DFT results

MnCu2 [P-3m1] by r2SCAN -> largest atomic magnetic moment 3.58 Bohr magnetons, net magnetization 0.00 T, magnitude of the spin polarization at the Fermi level 0.00 %, min(E_non-FM) − EFM -225 meV per magnetic atom
AuCrTiMoO6 [P1] by r2SCAN+U -> largest atomic magnetic moment 2.46 Bohr magnetons, net magnetization 0.00 T, min(E_non-FM) − EFM -2 meV per magnetic atom
V3Fe5Zn2 [P4/mmm] by r2SCAN (remark: the magnetic order is undecided) -> largest atomic magnetic moment 2.82 Bohr magnetons, net magnetization 0.61 T, magnitude of the spin polarization at the Fermi level 20 %
BaMgVF6 [C2] by r2SCAN+U -> largest atomic magnetic moment 2.26 Bohr magnetons, net magnetization 0.00 T, min(E_non-FM) − EFM -5 meV per magnetic atom
LaCr3As3 [P4/nmm] by r2SCAN+rVV10 (remark: the magnetic order is undecided) -> largest atomic magnetic moment 3.29 Bohr magnetons, net magnetization 0.00 T, magnitude of the spin polarization at the Fermi level 0.00 %, min(E_non-FM) − EFM -131 meV per magnetic atom
FeSb3O6 [P21/c] by r2SCAN+U+rVV10 -> largest atomic magnetic moment 3.88 Bohr magnetons, net magnetization 0.00 T, min(E_non-FM) − EFM -88 meV per magnetic atom
V8B [Cmcm] by r2SCAN -> largest atomic magnetic moment 1.01 Bohr magnetons, net magnetization 0.00 T, magnitude of the spin polarization at the Fermi level 0.00 %, min(E_non-FM) − EFM -9 meV per magnetic atom
Sr2La3Fe2Nb2P2N7 [I4/mmm] by r2SCAN -> largest atomic magnetic moment 2.68 Bohr magnetons, net magnetization 0.00 T, magnitude of the spin polarization at the Fermi level 0.00 %, min(E_non-FM) − EFM -419.9 meV per magnetic atom
Al2RuO5 [C2/c] by r2SCAN+U -> largest atomic magnetic moment 1.11 Bohr magnetons, net magnetization 0.00 T, min(E_non-FM) − EFM -184 meV per magnetic atom
Ti3Sn [Pm-3n] by r2SCAN -> largest atomic magnetic moment 0.84 Bohr magnetons, net magnetization 0.56 T, magnitude of the spin polarization at the Fermi level 2 %, min(E_non-FM) − EFM 19 meV per magnetic atom
triplite-type lithium iron sulfate fluoride by r2SCAN+U -> largest atomic magnetic moment 3.40 Bohr magnetons, net magnetization 0.00 T, min(E_non-FM) − EFM -2 meV per magnetic atom
Na2Ti5Se8 [C2/m] by r2SCAN -> largest atomic magnetic moment 1.47 Bohr magnetons, net magnetization 0.22 T, magnitude of the spin polarization at the Fermi level 100 %, min(E_non-FM) − EFM 8 meV per magnetic atom